| crystal | space group | system | functional | remark | result |
|---|---|---|---|---|---|
| Hf₄AlN₃ | P6₃/mmc | (0001) plane strained biaxially by +1.5%, remaining dimensions unchanged | r2SCAN | - | density of states within about 0.4 eV of the Fermi energy 0.238 states/eV per atom |
| In₃Se₂S | - | 2D form | r2SCAN | doubtful | electron affinity χ 4.3 eV |
| ordered ZnSe₀.₄Te₀.₆ | R3m | biaxially strained by +1% in the (101̄0) plane | PBE | - | unit-cell edge length c 52.48 angstrom; crystal density 5.248 g/cm3; mean NN distance 2.577 angstrom; shortest Te–neighbor distance in the first coordination shell 2.640 angstrom; largest Te–ligand distance in the first coordination shell 2.691 angstrom; (101̄0) out-of-plane strain -0.745 % |
| MnTiAsSb | P3m1 | - | PBE+rVV10L | - | density of states within about 0.2 eV of the Fermi energy 0.693 states/eV per atom; Fermi velocity averaged over the Fermi surface 3.099 10⁵ m/s; degree of spin polarisation around EF 8.66 %; largest atomic spin magnetic moment 3.090 μ_B |
| NaSn₃ | Pm3̄m | - | PET-MAD-S 1.6 (machine-learned potential) | - | ΔEf -0.1 eV per atom |
| SnWO₅ | I4mm | at a pressure of 3 GPa | HSE06@PBE | - | calculated minimum direct energy gap 4.239 eV |
| TiNbN₂ | P4/mmm | - | PBEsol | doubtful: it includes the strain energy of another functional's geometry | ΔEf -1.8 eV per atom |
| ordered Zr₀.₅Ti₀.₅Ge | Cmmm | - | r2SCAN+rVV10 | - | density of states within about 0.2 eV of the Fermi energy 0.405 states/eV per atom; Fermi velocity averaged over the Fermi surface 3.744 10⁵ m/s |